compound & symmetry & system & method & remark & result \\
\hline
hexagonal MgPdO₃ & P6₃22 & - & HSE06 & - & calculated minimum direct band gap 3.233 eV; reciprocal of the direction-averaged inverse hole effective mass 2.556 m0 \\
tetragonal MgAuZn₂ & I4/mmm & - & PBEsol & - & room-temperature resistivity 6.6 micro-ohm cm \\
trigonal InAlWO₆ & P-31c & ε_biax = +2% in the (0001) plane & r²SCAN & - & atomic volume 11.2 Å3/atom \\
monoclinic Ag₁₀InSn & C2/m & ε_biax = +1.5% in the (001) plane & PBEsol & without LO-TO splitting & highest Γ-point phonon frequency 168 cm⁻¹ \\
Ba2YSbO6 & Fm-3m & on the lattice of Ba2ScSbO6 & r²SCAN & without LO-TO splitting & highest Γ-point phonon frequency 856 cm⁻¹ \\
cubic PdTl₂Cl₆ & Fm-3m & - & r²SCAN & - & atomic volume 26.3 Å3/atom \\
hexagonal LaAgO₂ & P6₃/mmc & - & HISS & - & calculated band gap 4.68 eV \\
trigonal Ge₃S₃SeTe₂ & P31m & - & r2SCAN+D3(BJ) & - & calculated density 5.152 g/cm^3; mean nearest-neighbour distance 2.520 Å; lattice constant a 6.165 Å; unit cell dimension c 6.346 Å; average Ge-site bond length (6 nearest neighbors) 2.576 Å \\